Simulation summary

formula	space group	functional	lightness (L*)	CIE 1976 a* coordinate	CIELAB yellow-blue coordinate b*	C*
monoclinic Ni3Cu2Al2	C2/m	r2SCAN	82	1	8	8
In4Sn4Bi	I4/mmm	r2SCAN	94	0.00	0.00	0.00
hexagonal Yb3AuIn3Ge2	P-62m	r2SCAN	81	-1	2	2
trigonal Sr3Au2Zn2Sb4	P-3m1	r2SCAN+rVV10	76	-3	4	5
orthorhombic TaMoB3	Cmcm	r2SCAN	84	-1	10	10
orthorhombic La2PdCuGe4	Amm2	r2SCAN	77	0.00	6	6
tetragonal La2In8Sn	P4/mmm	r2SCAN	88	0.00	2	2
antiperovskite Sr3PbO	-	r2SCAN+rVV10	66	1	-3	3
orthorhombic Ho6Ni2Sn	Immm	r2SCAN	77	2	3	3
Hf2ZrAgN	P4/mmm	r2SCAN	76	3	0.00	3
tetragonal Hf2MoSb	P4/mmm	r2SCAN	77	-2	1	2
tetragonal CoRuP	P4/nmm	r2SCAN	81	-1	5	6
Pd6AlBi	P4/mmm	r2SCAN	85	-1	1	2
Hf2PdPt9	P4/mmm	r2SCAN	83	-2	5	6
monoclinic Ag5Te2Se2	C2/m	r2SCAN+rVV10	65	-3	-4	5
orthorhombic Y5MgIn6	Immm	r2SCAN	79	-1	-1	2